First-principles data

Formula, Case, Theory, Remark, ¹⁷O C_Q [MHz], Electric field gradient asymmetry parameter
InGaZnO4 (amorphous), "O atom (bonded to 3 In; 3.21 Å from the defect) at an O vacancy (charge 0; the missing O was bonded to 2 In and 1 Ga; nearest metals In at 1.4 Å, Ga at 1.7 Å, In at 2.2 Å, Ga at 3.7 Å and Ga at 3.7 Å)", r2SCAN, such values missed their lab check; a learned potential made the glass, 4.69, 0.87